{"formula": "Nb₂Po₄OCl₁₀", "sg": "P-1", "xc": "r2SCAN+rVV10", "energy of formation [eV per atom]": -1.3}
{"formula": "ordered ZnGa₀.₅Al₄.₅", "sg": "P4/mmm", "xc": "r2SCAN", "field gradient Vzz (Ga) [×10²¹ V/m²]": 0.42, "field gradient's asymmetry (Ga)": 0.00, "quadrupole coupling size (Ga) [MHz]": 1.74, "highest NQR line (Ga) [MHz]": 0.868}
{"formula": "Ba6NiZn", "sg": "P-31c", "xc": "r2SCAN", "energy of formation [eV per atom]": 0.0}
{"formula": "W₂VTi", "sg": "Immm", "xc": "r2SCAN", "energy of formation [eV per atom]": 0.0}
{"formula": "NpCeAsO", "sg": "P2₁", "xc": "r2SCAN+rVV10", "magnetisation [T]": 0.72, "spin polarisation at Fermi level [%]": 46}
{"formula": "Ho₃Ga₅O₁₂ (holmium gallium garnet)", "sg": "Ia-3d", "xc": "r2SCAN", "bulk over shear modulus": 1.97, "longitudinal sound speed [km/s]": 6.37, "transverse sound speed [km/s]": 3.50, "mean sound speed [km/s]": 3.90, "Debye temperature [K]": 516, "minimum lattice thermal conductivity [W/(m K)]": 1.5}
{"formula": "RbErSnTe3", "sg": "P21/m", "xc": "r2SCAN+rVV10 shifted to the HSE06 gap", "remark": "4f levels left out", "calculated onset above band gap [eV]": 0.12, "onset of direct absorption at 10 per μm [eV]": 1.77, "efficiency of an ideal solar cell 0.5 μm thick by direct absorption [%]": 29.2}
{"formula": "TiMnTlCl₆", "sg": "Cc", "xc": "r2SCAN+U+rVV10", "site moments (Mn) [μB]": 4.48, "site moments (Ti) [μB]": 0.85}